Ca2MgWO6 (calcium magnesium tungsten oxide) (C2/m)
functional: r²SCAN
second-order elastic constant C46: 3.4 GPa

Y5ScN6 (yttrium scandium nitride) (C2/m)
functional: r²SCAN
second-order elastic constant C46: -4.9 GPa

alpha-BaSn(PO4)2
functional: r²SCAN
second-order elastic constant C46: -8.6 GPa

LaYNi2 intermetallic (Amm2)
functional: r²SCAN
second-order elastic constant C11: 93.9 GPa
second-order elastic constant C12: 55.5 GPa
second-order elastic constant C13: 67.2 GPa
second-order elastic constant C22: 87.4 GPa
second-order elastic constant C23: 51.7 GPa
second-order elastic constant C33: 78.9 GPa

V5Mo4 (I4/mmm)
functional: r²SCAN
second-order elastic constant C11: 372 GPa
second-order elastic constant C12: 157 GPa
second-order elastic constant C13: 153 GPa
second-order elastic constant C33: 384 GPa
second-order elastic constant C44: 35.2 GPa
second-order elastic constant C66: 27.4 GPa

black P
functional: r²SCAN+rVV10
second-order elastic constant C11: 209 GPa
second-order elastic constant C12: 5.8 GPa
second-order elastic constant C13: 40.5 GPa
second-order elastic constant C22: 48.9 GPa
second-order elastic constant C23: -3.0 GPa
second-order elastic constant C33: 58.1 GPa

ScSbO4 (Cmmm)
functional: r²SCAN
second-order elastic constant C11: 482 GPa
second-order elastic constant C12: 15.9 GPa
second-order elastic constant C13: 155 GPa
second-order elastic constant C22: 326 GPa
second-order elastic constant C23: 107 GPa
second-order elastic constant C33: 427 GPa

Y2CuAl intermetallic (Fm-3m)
functional: r²SCAN
second-order elastic constant C11: 104 GPa
second-order elastic constant C12: 52.6 GPa
second-order elastic constant C44: 44.3 GPa

Ba2FeO4 (barium iron oxide) (P2_1/c)
functional: r²SCAN+U
second-order elastic constant C46: -4.4 GPa

MgSi (P21/m)
functional: r²SCAN
second-order elastic constant C46: -3.1 GPa

La4Pd3Ga intermetallic (Pmm2)
functional: r²SCAN
second-order elastic constant C44: 24.7 GPa
second-order elastic constant C55: 9.9 GPa
second-order elastic constant C66: 23.2 GPa

ordered CaMg0.5Zn1.5Sn2 (P-4m2)
functional: r²SCAN
second-order elastic constant C11: 78.7 GPa
second-order elastic constant C12: 48.3 GPa
second-order elastic constant C13: 27.3 GPa
second-order elastic constant C33: 115 GPa
second-order elastic constant C44: 25.4 GPa
second-order elastic constant C66: 18.9 GPa

K2MnV2O7 (potassium manganese vanadium oxide) (P-42_1m)
functional: r²SCAN+U
second-order elastic constant C11: 73.5 GPa
second-order elastic constant C12: 39.5 GPa
second-order elastic constant C13: 25.9 GPa
second-order elastic constant C33: 42.7 GPa
second-order elastic constant C44: 15.1 GPa
second-order elastic constant C66: 22.2 GPa

KTeF5 (Pbcm)
functional: r²SCAN
second-order elastic constant C11: 24.1 GPa
second-order elastic constant C12: 9.8 GPa
second-order elastic constant C13: 13.9 GPa
second-order elastic constant C22: 19.9 GPa
second-order elastic constant C23: 10.5 GPa
second-order elastic constant C33: 30.3 GPa

La6AuSe5 (lanthanum gold selenide) (C2/m)
functional: r²SCAN+rVV10
second-order elastic constant C46: 20.0 GPa

Mg3Au2Sn intermetallic (P4/mmm)
functional: r²SCAN
second-order elastic constant C11: 98.3 GPa
second-order elastic constant C12: 58.2 GPa
second-order elastic constant C13: 55.3 GPa
second-order elastic constant C33: 92.5 GPa
second-order elastic constant C44: 9.9 GPa
second-order elastic constant C66: 37.3 GPa